Computed values

According to GGA-PBEsol, orthorhombic TaNbCo4 [Pmma] (superlattice period 2 + 2) has a mean nearest-neighbour (NN) distance of niobium for a coordination number of 16 of 2.783 Å.